Simulation summary

monoclinic FeRhF8 (C2/m) was studied in PET-OMat, harmonic (on a structure that the potential relaxed and DFT didn't), where its minimum optical mode frequency at Γ from a machine-learning force field (MLFF, imaginary modes negative) equals 21 cm^-1, its highest Γ-point phonon frequency without LO-TO splitting (machine-learning potential) equals 678 cm^-1, its phonon ω_min over cell-doubling q (ML potential, < 0 if imaginary) equals 10 cm^-1, its wavenumber of the largest imaginary mode from a machine-learned force field (written as negative, 0 if absent) equals 0 cm^-1, its upper limit of the phonon spectrum predicted by an ML potential equals 694 cm^-1 and its MLIP-predicted mean phonon wavenumber equals 287 cm^-1.
Within PET-OMat, harmonic (on a structure that the potential relaxed and DFT didn't), tetragonal Li4IrO4 (I4/m) is found to have a minimum optical mode frequency at Γ from a machine-learning force field (MLFF, imaginary modes negative) of 163 cm^-1, a highest Γ-point phonon frequency without LO-TO splitting (machine-learning potential) of 712 cm^-1, a phonon ω_min over cell-doubling q (ML potential, < 0 if imaginary) of -64 cm^-1, a wavenumber of the largest imaginary mode from a machine-learned force field (written as negative, 0 if absent) of -64 cm^-1 and an upper limit of the phonon spectrum predicted by an ML potential of 712 cm^-1.
Within a learned potential, harmonic, on a structure that the potential relaxed and DFT didn't, rhombohedral Sr4MnO5 (R-3m) is found to have a minimum optical mode frequency at Γ from a machine-learning force field (MLFF, imaginary modes negative) of 38 cm^-1, a highest Γ-point phonon frequency without LO-TO splitting (machine-learning potential) of 515 cm^-1, a phonon ω_min over cell-doubling q (ML potential, < 0 if imaginary) of 19 cm^-1 and an upper limit of the phonon spectrum predicted by an ML potential of 520 cm^-1.
tetragonal CrSO4F (I-4) was studied in a learned potential, harmonic, on a structure that the potential relaxed and DFT didn't, where its minimum optical mode frequency at Γ from a machine-learning force field (MLFF, imaginary modes negative) equals 214 cm^-1, its highest Γ-point phonon frequency without LO-TO splitting (machine-learning potential) equals 1102 cm^-1, its phonon ω_min over cell-doubling q (ML potential, < 0 if imaginary) equals 132 cm^-1, its wavenumber of the largest imaginary mode from a machine-learned force field (written as negative, 0 if absent) equals 0 cm^-1, its upper limit of the phonon spectrum predicted by an ML potential equals 1260 cm^-1 and its MLIP-predicted mean phonon wavenumber equals 513 cm^-1.
Within a learned potential, harmonic, on a structure that the potential relaxed and DFT didn't, tetragonal thallium indium disulfide (I-4m2) is found to have a minimum optical mode frequency at Γ from a machine-learning force field (MLFF, imaginary modes negative) of 36 cm^-1, a highest Γ-point phonon frequency without LO-TO splitting (machine-learning potential) of 293 cm^-1, a phonon ω_min over cell-doubling q (ML potential, < 0 if imaginary) of 21 cm^-1, a wavenumber of the largest imaginary mode from a machine-learned force field (written as negative, 0 if absent) of 0 cm^-1, an upper limit of the phonon spectrum predicted by an ML potential of 349 cm^-1 and a MLIP-predicted mean phonon wavenumber of 153 cm^-1.
Within a learned potential, harmonic, on a structure that the potential relaxed and DFT didn't, triclinic TiPO3F3 (P-1) is found to have a minimum optical mode frequency at Γ from a machine-learning force field (MLFF, imaginary modes negative) of 12 cm^-1, a highest Γ-point phonon frequency without LO-TO splitting (machine-learning potential) of 1251 cm^-1, a phonon ω_min over cell-doubling q (ML potential, < 0 if imaginary) of 5 cm^-1, a wavenumber of the largest imaginary mode from a machine-learned force field (written as negative, 0 if absent) of 0 cm^-1, an upper limit of the phonon spectrum predicted by an ML potential of 1359 cm^-1 and a MLIP-predicted mean phonon wavenumber of 451 cm^-1.
Within PET-OMat, harmonic (on a structure that the potential relaxed and DFT didn't), hexagonal LaNi2SbO6 (P6_3/m) is found to have a minimum optical mode frequency at Γ from a machine-learning force field (MLFF, imaginary modes negative) of 51 cm^-1, a highest Γ-point phonon frequency without LO-TO splitting (machine-learning potential) of 652 cm^-1, a phonon ω_min over cell-doubling q (ML potential, < 0 if imaginary) of 33 cm^-1, a wavenumber of the largest imaginary mode from a machine-learned force field (written as negative, 0 if absent) of 0 cm^-1, an upper limit of the phonon spectrum predicted by an ML potential of 654 cm^-1 and a MLIP-predicted mean phonon wavenumber of 332 cm^-1.
Within PET-OMat, harmonic (on a structure that the potential relaxed and DFT didn't), tetragonal NbOTe (P4/nmm) is found to have a minimum optical mode frequency at Γ from a machine-learning force field (MLFF, imaginary modes negative) of 66 cm^-1, a highest Γ-point phonon frequency without LO-TO splitting (machine-learning potential) of 564 cm^-1, a phonon ω_min over cell-doubling q (ML potential, < 0 if imaginary) of 15 cm^-1, a wavenumber of the largest imaginary mode from a machine-learned force field (written as negative, 0 if absent) of 0 cm^-1, an upper limit of the phonon spectrum predicted by an ML potential of 596 cm^-1 and a MLIP-predicted mean phonon wavenumber of 245 cm^-1.